DFT results

Formula	Symmetry	System	Theory	Remark	Result
film of LiF(100) on ScNiSb(100)	-	-	r2SCAN+rVV10	-	work of separation 0.460 J/m²; shortest distance across 2.11 Å; interface dipole -1.52 eV
P6/mmm LaGa2(0001) on Pmc21 AlGaN2(100) [wurtzite (11-20)]	-	-	r2SCAN+rVV10 with HSE06 band edges	this method failed a lab check: a barrier's change between two metals on one substrate	electron barrier 2.28 eV; hole barrier 2.11 eV
Bi2Te3 on antimonene	-	-	HSE06 with r2SCAN's spin-orbit shift	unreliable, as it has next to no gap	theoretical lower sheet's gap 1.47 eV
film of Na(111) on CdF2(111)	-	-	r2SCAN+rVV10	this method failed a lab check: work of separation	work of separation 2.62 J/m²
film of Nd2O3(0001) on KMgF3(100)	-	-	r2SCAN+rVV10 with HSE06 band edges	4f levels left out	valence offset (film less substrate) 3.08 eV; conduction offset (film less substrate) -1.44 eV
Pd3P	No. 62	partner: Cu(001)	r2SCAN	-	work of adhesion to Cu(001) by r2SCAN 2.33 J/m²; wetting ratio with Cu(001) by r2SCAN 0.67; energy of the interface with Cu(001) by r2SCAN 0.78 J/m²
film of GaAs(110) on SrMg2As2(0001)	-	-	r2SCAN+rVV10 with HSE06 band edges	-	valence offset (film less substrate) 0.172 eV; conduction offset (film less substrate) -0.380 eV
film of orthorhombic CsPbBr3(010) on InP(100)	-	-	r2SCAN+rVV10	-	work of separation 0.777 J/m²; shortest distance across 2.69 Å; interface dipole 0.513 eV
film of Nb3Si(110) on Sr3BiN(110), fit 2	-	-	r2SCAN+rVV10	this method failed a lab check: work of separation	work of separation 1.76 J/m²
Ga2Ir3Pr	No. 191	partner: Cu(111)	r2SCAN+rVV10	-	work of adhesion to Cu(111) by r2SCAN+rVV10 2.90 J/m²; wetting ratio with Cu(111) by r2SCAN+rVV10 0.78
MoTeSe/WS2 vdW heterojunction	-	-	r2SCAN+rVV10 with HSE06 band edges	this method failed a lab check: barrier for holes	hole barrier from the lower sheet into the upper -0.0852 eV
HfSSe/MoSeTe vdW heterojunction	-	-	r2SCAN+rVV10	unreliable, as it has next to no gap	binding energy 15.8 meV/Å²; spacing 3.67 Å; interface dipole 0.156 eV
film of MgAl2Se4(0001) on YOF(0001)	-	-	r2SCAN+rVV10	-	work of separation 0.365 J/m²; shortest distance across 3.30 Å; interface dipole -0.265 eV
Im-3m W(110) on Fm-3m CaO(100), fit 2	-	-	r2SCAN+rVV10	this method failed a lab check: work of separation	work of separation 1.11 J/m²
Al(100) contact to orthorhombic CaSnO3(010)	-	-	r2SCAN+rVV10 with HSE06 band edges	this method failed a lab check: a barrier's change between two metals on one substrate	electron barrier 0.143 eV; hole barrier 4.06 eV
film of t-ZrO2(001) on Ca3WO6(001)	-	-	r2SCAN+rVV10 with HSE06 band edges	-	valence offset (film less substrate) -0.681 eV; conduction offset (film less substrate) 0.392 eV
amorphous La0.8Sc0.2O1.5 on 4H-SiC	-	-	dielectric-dependent PBE0	a learned potential made the glass	theoretical insulator gap 5.33 eV
MoTeS/PtS2 vdW heterojunction	-	-	r2SCAN+rVV10 with HSE06 band edges	this method failed a lab check: barrier for holes	hole barrier from the lower sheet into the upper -0.684 eV
PtMg2Nd	No. 63	-	r2SCAN	-	energy given off on taking up solid Mg 0.03 eV per Mg atom; mass that the first step takes up as Mg 25.1 %
Ti4Ta9V5Ge6C12	Cm	-	r2SCAN	-	magnetic moment 0.00 μB/atom
film of Sr3Ti2O7(001) on Cs2HgO2(001)	-	-	r2SCAN+rVV10 with HSE06 band edges	-	valence offset (film less substrate) -0.292 eV; conduction offset (film less substrate) -0.247 eV
Cr5B6	Cmmm	(101) surface, no spin	PBEsol	-	work function 5.09 eV
film of CaS(100) on CdSiAs2(110)	-	-	r2SCAN+rVV10 with HSE06 band edges	-	valence offset (film less substrate) -1.76 eV; conduction offset (film less substrate) 0.186 eV
film of TaON(100) on ScAlN2(010) [wurtzite (10-10)]	-	-	r2SCAN+rVV10	-	work of separation 1.93 J/m²; shortest distance across 2.06 Å; interface dipole 0.947 eV